DFT-PBEsol predicts that GeSnC in P3m1 has a formation enthalpy of 0.62 eV/atom.
PET-MAD-S 1.6 (machine-learned potential) gives W2BSi in P-6m2 a formation enthalpy of -0.10 eV/atom.
DFT-PBEsol predicts that FeCoTi4O8 in F-43m (remark: doubtful) has a formation enthalpy of -2.36 eV/atom.
SevenNet-0 (machine-learned potential) predicts that NbMoN2 in P-6m2 has a formation enthalpy of -0.59 eV/atom.
DFT-PBEsol predicts that CuInSe2 (copper indium selenide) in Amm2 has a formation enthalpy of -0.31 eV/atom. Experimentally, CuInSe2 (I-42d) has a formation enthalpy of -200 kJ/mol.
DFT-PBE gives ordered AuAl1.25Ga0.75 in P-43m a formation enthalpy of -0.35 eV/atom.
MACE-MPA-0 (machine-learned potential) gives TiSi2O6 in C222 (P2 configuration, 67% heteroatomic pairs) a formation enthalpy of -3.02 eV/atom.
PET-OMat-S (machine-learned potential) predicts that Na3SbS4 (sodium tetrathioantimonate) in I-43m has a formation enthalpy of -0.77 eV/atom.
PET-OMAD-S (machine-learned potential) predicts that In2GaN2Sb in P3m1 has a formation enthalpy of -0.03 eV/atom.
DFT-PBEsol predicts that Na2ZnPbO4 in C2221 has a formation enthalpy of -1.31 eV/atom.
DFT-PBE gives ordered CdSe0.5Te0.5 in Amm2 a formation enthalpy of -0.37 eV/atom.
DFT (r2SCAN) gives Ba2ZrSnO6 in P4/mmm (remark: doubtful: it includes the strain energy of another functional's geometry) a formation enthalpy of -3.08 eV/atom.
MACE-MPA-0 (machine-learned potential) gives In3PAs2 in I-4m2 a formation enthalpy of -0.24 eV/atom.
DFT (r2SCAN) gives ordered Zr0.5Ti0.5C in Pmmn a formation enthalpy of -0.99 eV/atom.
PET-OMat-S (machine-learned potential) predicts that antifluorite dicalcium germanide has a formation enthalpy of -0.60 eV/atom.
DFT-PBE gives HfTiSi2 in Cmmm a formation enthalpy of -0.46 eV/atom.
r2SCAN+rVV10 gives SbTaS4 in P-6m2 (remark: doubtful: it includes the strain energy of another functional's geometry) a formation enthalpy of -0.56 eV/atom.
revPBE gives YAlO3 (yttrium monoaluminate) in I4/mcm (remark: doubtful: it includes the strain energy of another functional's geometry) a formation enthalpy of -3.12 eV/atom. Experiment gives YAlO3 (perovskite, Pnma) a formation enthalpy of -1813.4 kJ/mol (298 K).
DFT-PBEsol predicts that Ta3Cu in Pm-3m has a formation enthalpy of 0.16 eV/atom.
WC predicts that PbSn2C3 in P3m1 (remark: doubtful: it includes the strain energy of another functional's geometry) has a formation enthalpy of 0.98 eV/atom.
DFT-PBE gives LuIr3B2 in P6/mmm (remark: doubtful: it includes the strain energy of another functional's geometry) a formation enthalpy of -0.63 eV/atom.
DFT (r2SCAN) predicts that BiAlO3 in R-3c has a formation enthalpy of -2.20 eV/atom.
PET-OMAD-S (machine-learned potential) predicts that ScAlAs2 in R-3m has a formation enthalpy of -0.75 eV/atom.
PBE+D3(BJ) predicts that Bi2SSeTe in R3m (R3m configuration, 50% heteroatomic pairs) has a formation enthalpy of -0.38 eV/atom.